Simulation summary

Q: What does r2SCAN-D4//ωB97X-D3(BJ) give for CH2Cl⁺ formation from an isolated CH2ClCH2Cl molecule (e⁻ + CH2ClCH2Cl → CH2Cl + CH2Cl⁺ + 2e⁻) (parent molecule: 1,2-dichloroethane)?
A: The thermochemical threshold Eth(0 K) is 12.23 eV.

Q: What does PBE0-D3(BJ)//ωB97X-D3(BJ) give for the gas-phase dissociative ionization e⁻ + AlMe2(NMe2) → AlMe2⁺ + NMe2 + 2 e⁻ (remark: not checked against measurements)?
A: The thermochemical threshold Eth(0 K) is 10.05 eV.

Q: What does B2GP-PLYP-D3(BJ)//ωB97X-D3(BJ) give for the gas-phase dissociative electron attachment e⁻ + Zr(NH2)3(NMe2) → Zr(NH2)3⁻ + NMe2 (remark: not checked against measurements)?
A: The thermochemical threshold Eth(0 K) is 3.63 eV.

Task: estimate the PBE0-D3(BJ)//ωB97X-D3(BJ) result for the dipolar dissociation (DD) channel e⁻ + TaF5(OH2) → F⁻ + [TaF4(OH2)]⁺ + e⁻ (gas phase) (remark: not checked against measurements).
Answer: thermochemical threshold Eth(0 K) 9.46 eV